First-principles data

Crystal, Symmetry, Case, Functional, Remark, Result, lab value
Ta₄NbFe, "C2/m, No. 12", -, GGA-PBEsol, -, energy of mixing from Ta5Fe and Nb5Fe in the C2/m structure -20.83 meV/atom; Poisson's ratio (Hill average) 0.340; longitudinal speed of sound in a polycrystal 4.630 km/s; transverse speed of sound in a polycrystal 2.279 km/s; elastic Debye temperature 300.6 K, -
Li5CuO4, C2/m, "neutral Li vacancy (site 2 of 3), 40-atom cell", GGA-PBEsol, -, net spin moment of the cell 1 μB; largest spin moment on one atom 0.145 μB, -
kyanite (Al₂SiO₅), "P1̄, No. 2", "Mg substituting for Al (site 2 of 4), 1-in-8 replacement", r²SCAN, -, net spin moment of the cell 1 μB; largest spin moment on one atom 0.120 μB, -
SnGe4, C2/m, "neutral Ge vacancy (site 3 of 4), 30-atom cell, Sn-rich", HSE, doubtful: it includes the strain energy of another functional's geometry, formation energy 2.6 eV, -
ordered Cd₀.₆Zn₀.₄Se₀.₄Te₀.₆ (100), "Imm2, No. 44", 6.5 Å thick, HSE, -, ionization energy 5.7 eV, -
Sr4Zn3SF13, P1, far pair, HSE, doubtful: the reference from which the result counts may be unsound, interaction energy of the pair (negative for attraction) -1.069 eV, -
MgPb₆S₇ (001), "C2/m, No. 12", 9.1 Å thick, LAK, -, electron affinity 3.0 eV, -
TiS₂, -, "Zr substituting for Ti in a sheet, 1-in-12 replacement", GGA-PBEsol, -, work function 5.7 eV, -
Cd₂ZnWO₆ (010), "P2₁/c, No. 14", 5.5 Å thick, PET-MAD-S 1.6+D3(BJ) (machine-learned potential), -, surface energy 1.0 J/m², -
Zn6S2Se3Te, P-4m2, "neutral S vacancy, 24-atom cell, from the pure elements", r2SCAN+D4+SOC, doubtful: it includes the strain energy of another functional's geometry, formation energy 4.0 eV, -
HfMoSi, "Pnma, No. 62", -, GGA-PBEsol, -, formation energy -0.7 eV per atom, -
double perovskite Ca₂ScOsO₆ (010), -, 5.6 Å thick, GGA-PBEsol, not the ground state, largest spin moment on one atom 1.291 μB, -
Fe₃Co₅ (112̄0), "P3m1, No. 156", 6.1 Å thick, PET-OMat-S (machine-learned potential), -, surface energy 2.5 J/m², -
Y₃PtAl₃Ge₂ (101̄0), "P6̄2m, No. 189", 12.0 Å thick, HSE, doubtful: it includes the strain energy of another functional's geometry, surface energy 1.0 J/m², -
TaW₄Mo, "P3̄m1, No. 164", -, PET-OMAD-S (machine-learned potential), without LO-TO splitting, highest zone-center phonon 235 cm⁻¹, -
HfZr3P4, Pm-3m, "Sb substituting for P (next to 2 Hf and 4 Zr), 1 in 16", r²SCAN, -, lattice constant a 5.312 Å; mean distance from the doped site to its 6 nearest neighbours 2.833 Å; change in volume per atom 2.171 %, -
Mg₆LaCu₂, "P4/mmm, No. 123", "neutral Mg vacancy defect (site 3 of 3), calculated in a cell of 72 atoms", SOGGA11, -, density of states within about 0.4 eV of the Fermi level 0.585 states/eV per atom, -
In7As3Sb4, Cm, "neutral In-on-As antisite (site 2 of 3), 42-atom cell, from the pure elements", r²SCAN, doubtful, formation energy 1.8 eV, -
Eu₅Pd₂ (001), "C2/c, No. 15", 11.4 Å thick, GGA-PBEsol, -, density of states within about 0.2 eV of the Fermi level 1.992 states/eV per atom; spin polarisation near the Fermi level 71.31 %; largest spin moment on one atom 6.940 μB, -
RbCaF3, P4/mbm, "(101) surface, 14.5 Å film", HSE, -, calculated smallest direct gap 7.376 eV, bulk RbCaF3 (Pm-3m): band gap = 10.9 eV
PdAu₂Zn₂ (0001), "R3̄m, No. 166", 9.5 Å thick, MS0, doubtful: it includes the strain energy of another functional's geometry, surface energy 1.0 J/m², -
Bi₂AsTe, "R3̄m, No. 166", "neutral He at an interstitial site, pure-element reservoirs, 32-atom supercell", GGA-PBEsol, -, formation energy 0.9 eV, -
PtSeTe, "P3̄m1, No. 164", "nanosheet, 3-layer", vdW-DF-C09, -, work function 5.1 eV, -
V₂CuAl, "P4/mmm, No. 123", "Ni substituting for Cu, 1-in-8 replacement", DFT-LDA, doubtful: it includes the strain energy of another functional's geometry, substitution energy -0.5 eV, -
IrB, "Cmcm, No. 63", "Mn substituting for Ir, 1-in-16 replacement", r2SCAN+rVV10, -, substitution energy 1.1 eV, -
ordered Ba₀.₅Sr₀.₅Bi₂O₆, "C2/m, No. 12", -, r²SCAN, -, density 6.864 g/cm³; mean distance to the nearest neighbour 2.169 Å; lattice constant a 12.46 Å; lattice constant b 9.713 Å; lattice constant c 5.604 Å; β of the conventional cell 116.7 °, -
AgZn2MnS4, I-42m, "In substituting for Zn, 1 in 8", HSE12, -, density of states within about 0.4 eV of the Fermi level 0.190 states/eV per atom; spin polarisation near the Fermi level 95.35 %; net spin moment of the cell 17 μB; largest spin moment on one atom 4.381 μB, -
AgAl3, Pmmn, "(010) surface, 4.0 Å film", r²SCAN, -, mean distance to the nearest neighbour 2.673 Å; distance between the film's outermost nuclei 2.221 Å; shortest distance between two atoms 2.646 Å, -
ordered MoS₁.₅Te₀.₅, "Pmc2₁, No. 26", "nanosheet, 2-layer", DFT-LDA, -, calculated smallest direct gap 0.624 eV, -
Sc₂SbBi (010), "Pbcm, No. 57", 7.2 Å thick, GGA-PBEsol, -, work function 4.6 eV, -
Nb₂CSi, "P6₃/mmc, No. 194", -, r²SCAN, -, formation energy -0.6 eV per atom, -
AgZnGa (110), "I4mm, No. 107", 12.2 Å thick, r²SCAN, -, density of states within about 0.2 eV of the Fermi level 0.280 states/eV per atom, -